Calculated properties

Crystal	System	Functional	Remark	⁶⁷Zn quadrupolar coupling constant C_Q [MHz]
InGaZnO₄ (amorphous, low density, 5.24 g/cm³)	Zn atom (bonded to 4 O and 1 H; to 4 O without the defect; 1.76 Å from the defect) at an O vacancy holding two H (charge 0; as two H on metals; the missing O was bonded to 2 In and 2 Zn; nearest metals In at 1.9 Å, In at 2.2 Å, Zn at 2.3 Å, Zn at 2.3 Å and Ga at 3.4 Å)	HSE06 on r2SCAN geometries	such values missed their lab check; a learned potential made the glass	29.0